Computed values

At the r²SCAN level, hexagonal NiWN2 in P63/mmc shows a formation energy from the elements of -0.32 eV/atom.